{"formula": "copper silicide (Cu13Si2)", "sg": "P-1, #2", "case": "(2-10) facet", "xc": "r2SCAN meta-GGA", "surface energy [J/m²]": 1.43}
{"formula": "C6H8N4S", "sg": "C2/c, #15", "xc": "r2SCAN+rVV10", "single-particle level of the hole polaron measured from the VBM [eV]": 1.12, "hole self-trapping energy [eV]": 0.384}